Relaxed structures from a DFT study of the reaction C2H2* → CHC* + H* on Ru/Si-terminated CsCl-type RuSi(110) precovered with 9.3 SiCl per nm²

They can include metastable forms and reference structures, such as a clean host or a free molecule. Learned potentials proposed many of the starting structures, and made any amorphous part.

A slab (Cl9Ru32Si41), relaxed in rev-vdW-DF2 with the first 32 atoms held:
82
Lattice="10.1525 0 0 -3.3842 9.5719 0 0 0 25" pbc="T T F"
Ru 0.846 1.196 6
Si 3.384 1.196 6
Ru 5.922 1.196 6
Si 8.46 1.196 6
Si 0 3.59 6
Ru 2.538 3.59 6
Si 5.076 3.59 6
Ru 7.614 3.59 6
Ru -0.846 5.982 6
Si 1.692 5.982 6
Ru 4.23 5.982 6
Si 6.768 5.982 6
Si -1.692 8.375 6
Ru 0.846 8.375 6
Si 3.384 8.375 6
Ru 5.922 8.375 6
Si 0 0 8.072
Ru 2.538 0 8.072
Si 5.076 0 8.072
Ru 7.614 0 8.072
Ru -0.846 2.393 8.072
Si 1.692 2.393 8.072
Ru 4.23 2.393 8.072
Si 6.768 2.393 8.072
Si -1.692 4.786 8.072
Ru 0.846 4.786 8.072
Si 3.384 4.786 8.072
Ru 5.922 4.786 8.072
Ru -2.538 7.179 8.072
Si 0 7.179 8.072
Ru 2.538 7.179 8.072
Si 5.076 7.179 8.072
Ru 0.824 1.195 10.015
Ru 4.246 5.958 10.046
Ru 5.908 8.337 10.019
Ru 2.538 3.533 10.106
Si -0.013 3.558 10.136
Si 5.091 3.558 10.125
Si 1.697 6.032 10.109
Si 3.302 1.168 10.225
Ru 7.619 3.583 10.218
Ru -0.922 5.985 10.227
Si -1.735 8.355 10.163
Si 3.428 8.372 10.172
Si 8.378 1.023 10.345
Ru 5.892 1.175 10.293
Si 6.743 5.974 10.275
Ru 0.78 8.362 10.276
Si 3.389 4.841 11.925
Si 0.659 0.216 12.126
Ru 0.998 4.918 12.128
Ru 9.343 2.167 12.168
Si 1.651 2.538 12.247
Si 1.549 9.514 12.248
Si 6.782 2.628 12.335
Si -1.391 4.547 12.301
Ru 5.697 4.741 12.323
Si -0.084 7.044 12.346
Ru 2.767 7.237 12.254
Si 5.058 7.988 12.3
Ru 3.993 2.33 12.435
Ru 7.362 7.413 12.366
Ru 7.113 0.385 13.059
Ru -0.611 9.18 13.199
Si 7.344 5.541 13.829
Si 2.19 5.358 14.142
Si 9.194 0.909 14.235
Si 4.33 4.223 14.217
Si 2.957 8.038 14.476
Si -2.708 8.743 14.46
Si 3.617 1.428 14.596
Si 5.916 0.894 15.035
Si 0.702 8.569 15.08
Cl 8.001 5.165 15.726
Cl 9.315 2.073 15.949
Cl 1.246 5.349 15.993
Cl 4.177 7.411 16.034
Cl 2.457 2.002 16.202
Cl 5.006 4.071 16.178
Cl -2.793 8.262 16.471
Cl 6.42 1.081 17.022
Cl 0.369 8.368 17.101
